antimony(III) oxyfluoride [Pna2_1] by r2SCAN+D3(BJ) → min. optical phonon freq. at Γ (imag. as negative) 47.12 1/cm